MgPd9Ta2 (I4/mmm, no. 139), (0 0 1) surface plane / RPA, on RPBE's structures / RPA adsorption energy of H -0.07 eV / CO adsorption energy (RPA) -0.80 eV / RPA adsorption energy of H relative to that of CO 0.74 eV